r²SCAN shifted to the HSE06 gap with spin–orbit coupling gives RbCaI3 in Cmcm a long-wavelength refractive index of 1.87, an ε∞ of 3.50, a refractive index n (λ = 589 nm) of 1.92, a long-wavelength Δn of 0.009, a birefringence value (Δn) at λ = 589 nm of 0.011 and an Abbe no. of 25.
DFT (r2SCAN) gives Cr5GeB2 in I4/mcm a dNN(B–B) of 1.91 angstrom, a shortest Cr–B distance of 2.18 angstrom and a shortest Cr–Ge distance of 2.47 angstrom.